DFT results

compound & symmetry & method & remark & highest-frequency Γ mode without LO–TO splitting [cm-1] \\
\hline
Na3Li5Si2O8 & Cc & r²SCAN & without LO-TO splitting & 989 \\